{"formula": "AlSiS", "sg": "No. 166", "case": "at 2 gigapascals", "xc": "r²SCAN+D3(BJ)", "remark": "without LO-TO splitting", "highest phonon wavenumber at q = 0 (without LO–TO splitting) [cm⁻¹]": 541}
{"formula": "ordered Sc0.75Al0.25N", "sg": "No. 65", "xc": "r2SCAN", "remark": "without LO-TO splitting", "highest phonon wavenumber at q = 0 (without LO–TO splitting) [cm⁻¹]": 710}